Calculated properties

BaSrCrNbO6 (space group F-43m, no. 216) / r2SCAN (remark: not the ground state; doubtful: the cell and its end members may not have kept one structure) / Ba2CrNbO6–Sr2CrNbO6 mixing energy (Fm-3m endmembers as reference) 6.416 meV per atom